Calculated properties

monoclinic AlGa4In3P8 (Pm, No. 6), neutral gallium antisite on the indium site (Ga(In)) (site 1 of 3), 32-atom cell / r2SCAN / average nearest-neighbor outward relaxation at the defect site: -0.132 Å / maximum atomic displacement in the host lattice: 0.138 Å
CaGeO3 perovskite (Pnma), Bi substituting for Ge, 1 in 8 / HSE06 / theoretical E_LUMO − E_HOMO: 0.710 eV / net magnetic moment of the simulation cell (spin only): 1 Bohr magnetons / largest local spin magnetic moment μ_spin: 0.181 Bohr magnetons
monoclinic Rb3BAs2 (C2/c, No. 15) / HSE06 / theoretical smallest direct gap: 2.367 eV
trigonal Al2BP2As (P3m1, No. 156) / M08-SO / theoretical widest band gap in the vicinity of the Fermi level: 3.583 eV / theoretical E_LUMO − E_HOMO: 3.583 eV
hexagonal PtRu (P-6m2, No. 187), (11-20) surface, 6.9 Å film / rMS-RPBEl / work function: 4.83 eV
monoclinic TiS3 (P2_1/m, No. 11) / GFN1-xTB (tight binding) (remark: doubtful: it relaxed to a cell whose proportions differ from the given one's by over 8%) / theoretical widest band gap in the vicinity of the Fermi level: 0.613 eV / theoretical E_LUMO − E_HOMO: 0.613 eV [experiment: band gap 1.3 eV]
tetragonal ScBaAs (P4/nmm, No. 129), (101) surface, 15.9 Å film / PBEsol / density of states within about 0.2 eV of the Fermi energy: 1.180 states/eV per atom
triclinic AgAu2Pd4 (P1, No. 1), neutral palladium monovacancy (V(Pd)) (site 8 of 8), 28-atom cell / MGGAC / density of states within about 0.4 eV of the Fermi energy: 0.881 states/eV per atom
tetragonal Pt3CoZr2Si4 (P-4m2, No. 115) / HSE06 / density of states within about 0.4 eV of the Fermi energy: 0.204 states/eV per atom / electron spin polarization in an energy window around E_F: 10.14 %
monoclinic NbZrLaN3 (P2_1/m, No. 11), (100) surface, 11.2 Å film / r2SCAN / surface energy γ: 2.21 J/m²
rhombohedral Cu3Ba3Si2 (R-3m, No. 166), neutral silicon monovacancy (V(Si)), 32-atom cell, from the pure elements / r2SCAN / formation enthalpy: 2.30 eV
triclinic GaSeTe (P1, No. 1) / r²SCAN+rVV10+SOC / harmonic mean of the directional hole effective masses: 0.368 mₑ
cubic Co7Ti4Ge6 (Im-3m, No. 229) / SCAN+rVV10 / density of states within about 0.4 eV of the Fermi energy: 0.733 states/eV per atom
hexagonal Sn2Ti3Zr3Si (P-62m, No. 189), zirconium-site hafnium (Hf(Zr)), 1 in 9 / r²SCAN+rVV10 / density of states within about 0.4 eV of the Fermi energy: 0.564 states/eV per atom
orthorhombic InCuS2 (Pnma, No. 62), (100) surface, 19.2 Å film / HSE03+SOC / electron affinity (EA): 4.86 eV [experiment: InCuS2 (chalcopyrite, I-42d): electron affinity 4.04 eV]
hexagonal Ga4Zr5 (P6_3/mcm, No. 193) / r²SCAN+SOC / density of states within about 0.4 eV of the Fermi energy: 0.843 states/eV per atom